Calculated properties

GaAlAs2 (P-4m2) doped with zinc to 6.8×10²⁰ cm⁻³ (6.25% of the gallium sites), ordered alloy, periodically repeated neutral dopants, lattice constants fixed at the undoped r2SCAN values, no SOC by LAK on r²SCAN geometries (remark: not checked against measurements) → shift of the lowest split CBM level upon doping 0.039 eV, spectral weight of the lowest sublevel of the split CBM 50 %, energy of the second-lowest split conduction-band-edge level in the doped crystal relative to the undoped edge 0.084 eV, spectral weight of the second-lowest CBM-derived level 36 %, energy shift due to doping of the third-lowest-lying level of the split conduction band bottom 0.415 eV, spectral weight of the third-lowest split conduction-band-edge level 7 %
zinc-doped germanium (Fd-3m) with a substitutional dopant concentration of 3.4×10²⁰ cm⁻³ (0.781 at.%), periodic dopants in charge state q = 0, undoped lattice parameters from r2SCAN, w/o SOC, CB edge taken as Ec(L) by r²SCAN (remark: not checked against measurements) → shift of the lowest split CBM level upon doping 0.030 eV, spectral weight of the lowest sublevel of the split CBM 74 %, energy of the second-lowest split conduction-band-edge level in the doped crystal relative to the undoped edge 0.094 eV, spectral weight of the second-lowest CBM-derived level 19 %
2H-phase MoS2 (P63/mmc) with 1% Cl-for-S substitution (dopant concentration 3.7×10²⁰ cm⁻³), 3D bulk layered phase, charge-neutral ordered dopants, undoped r2SCAN+rVV10 cell, dopant site with only a mirror plane (m), no spin-orbit by TASK on r²SCAN+rVV10 geometries (remark: not checked against measurements; another form is close in energy, and other methods may prefer it; the conduction band edge is ill-defined) → dopant-induced energy shift of the lowest level arising from conduction-band-edge splitting in the majority-spin channel -0.077 eV, majority-spin spectral weight of the lowest CBM sublevel 21 %, change in energy on doping of the second-lowest component of the split majority-spin conduction band edge -0.003 eV, share of spectral weight in the second-lowest sublevel of the split CBM, majority spin 63 %, majority-spin doping-induced shift of the third-lowest split conduction band edge level 0.145 eV, third-lowest split CB-edge level spectral weight, majority spin 8 %
4H polytype of SiC (P6₃mc) in which bismuth occupies 1.56% of the carbon sites (7.6×10²⁰ dopants per cm³), dopants: neutral and periodic, site: hexagonal, neighbors: 4 Si, lattice: undoped r2SCAN, site symmetry: 3m, SOC: off by LAK on r²SCAN geometries (remark: not checked against measurements; another form is close in energy, and other methods may prefer it; its carriers are neither clearly free nor bound; the conduction band edge is ill-defined) → shift of the lowest split CBM level upon doping -0.558 eV, spectral weight of the lowest sublevel of the split CBM 19 %, energy of the second-lowest split conduction-band-edge level in the doped crystal relative to the undoped edge -0.150 eV, spectral weight of the second-lowest CBM-derived level 11 %, energy shift due to doping of the third-lowest-lying level of the split conduction band bottom 0.019 eV, spectral weight of the third-lowest split conduction-band-edge level 63 %
In_Zn-doped cubic ZnS (F-43m) at 3.12% Zn-site occupancy (8.0×10^20 cm^-3), non-SOC calculation, ordered array of neutral impurities, host at its undoped r2SCAN lattice constants by TASK on r²SCAN geometries (remark: not checked against measurements; the conduction band edge is ill-defined) → doping-induced energy shift of the lowest sublevel of the split minority-spin conduction band minimum -0.326 eV, spectral weight of the lowest minority-spin CBM-derived level 55 %, doping-induced energy shift of the second-lowest CBM sublevel, minority spin 0.221 eV, 2nd-lowest Ec sublevel spectral weight (minority spin) 43 %